Calculated properties

| Formula | System | lab value | Theory | Theoretical band gap [eV] |
|---|---|---|---|---|
| MnP-type nickel monosilicide | ε_biax = +1.2% in the (100) plane | unstrained NiSi (Pnma): band gap = 0 eV (metallic, no gap) | PBE | 0.00 |